First-principles data

r2SCAN+rVV10 gives LiAg3Te (space group P4/nmm) a formation energy from the elements of -0.28 eV per atom.

hybrid DFT (HSE06) gives BaZn(CO3)2 (space group R-3c) a formation energy from the elements of -1.92 eV per atom.